Crystal & Symmetry & Case & Theory & Lattice parameter a [angstrom] & c [angstrom] & Density ρ [g/cm3] & Mean nearest-neighbour distance [angstrom] & Minimum distance from N to its nearest neighbors [angstrom] & Longest N bond length in the first coordination shell [angstrom] \\
\hline
YScGaN3 & P3m1 & +1.5% uniaxial strain along [1-100] & r²SCAN & 3.278 & 7.747 & 5.725 & 2.235 & 2.175 & 2.381 \\